Calculated properties

When K3NaN4I2 (Cm) is calculated with r2SCAN (remark: without LO-TO splitting), the highest phonon wavenumber at q = 0 (without LO–TO splitting) is 1939 cm^-1.